Within SevenNet-0 (machine-learned potential), SnSr2F8 (C2/m) is found to have a formation energy from the elements of -3.27 eV/atom.
MoPbSe4 (I41/a) was studied in WC (remark: doubtful: it includes the strain energy of another functional's geometry), where its formation energy from the elements equals -0.19 eV/atom.
Ag2B2Te2SSe (C2) was studied in GGA-PBEsol, where its formation energy from the elements equals 0.01 eV/atom.
Ca2RbCsSb2 (P4mm) was studied in r²SCAN, where its formation energy from the elements equals -1.01 eV/atom.
Within rev-vdW-DF2, ZnMg3Si2O8 (P-3m1) is found to have a formation energy from the elements of -2.74 eV/atom.
Within HSE, Al4Ti2Hf (I4/mmm) is found to have a formation energy from the elements of -0.44 eV/atom.
Within r²SCAN+D4, Zn3CdMg2Te6 (P3m1) (remark: doubtful: it includes the strain energy of another functional's geometry) is found to have a formation energy from the elements of -0.69 eV/atom.
Ni4HgCa (F-43m) was studied in DFT-LDA (remark: doubtful: it includes the strain energy of another functional's geometry), where its formation energy from the elements equals -0.15 eV/atom.
Within BLYP, La2MgSr (Fm-3m) is found to have a formation energy from the elements of 0.06 eV/atom.
Ru3Sb2 (P-3m1) was studied in MACE-MPA-0 (machine-learned potential), where its formation energy from the elements equals 0.14 eV/atom.
Within r²SCAN, Ir4Ga3Si (P4/mmm) is found to have a formation energy from the elements of -0.44 eV/atom.
TlLi2P (Fm-3m) was studied in MACE-MPA-0 (machine-learned potential), where its formation energy from the elements equals -0.31 eV/atom.
Within optPBE-vdW, Sc2Ge (P-3m1) is found to have a formation energy from the elements of -0.27 eV/atom.
Al8NiNb2 (P4/mmm) was studied in MACE-MPA-0 (machine-learned potential), where its formation energy from the elements equals -0.35 eV/atom.
Within r²SCAN+D3(BJ), I8BrCl3 (P1) is found to have a formation energy from the elements of -0.39 eV/atom.
MnCoO3 (R3) was studied in r²SCAN (remark: doubtful), where its formation energy from the elements equals -1.73 eV/atom.
Within r²SCAN+rVV10, Pt2PdBaO6 (Cmmm) is found to have a formation energy from the elements of -1.12 eV/atom.
Ca2ICl3 (Cm) was studied in r²SCAN (remark: doubtful: it includes the strain energy of another functional's geometry), where its formation energy from the elements equals -2.53 eV/atom.
HfLi2Sr2Se5 (C2/m) was studied in BEEF-vdW, where its formation energy from the elements equals -1.62 eV/atom.
Within r²SCAN, SnAuPdZr (F-43m) is found to have a formation energy from the elements of -0.55 eV/atom.
Nb2TiSnS8 (P-1) was studied in PET-MAD-S 1.6 (machine-learned potential) (remark: doubtful: it includes the strain energy of another functional's geometry), where its formation energy from the elements equals -1.07 eV/atom.
ZrNaPO5 (C2/c) was studied in HSE (remark: doubtful: it includes the strain energy of another functional's geometry), where its formation energy from the elements equals -2.89 eV/atom.
InSbO4 (C2/m) was studied in SCAN+rVV10 (remark: doubtful: it includes the strain energy of another functional's geometry), where its formation energy from the elements equals -1.64 eV/atom.
Ba6SnS8 (Fm-3m) was studied in PET-MAD-S 1.6 (machine-learned potential), where its formation energy from the elements equals -2.06 eV/atom.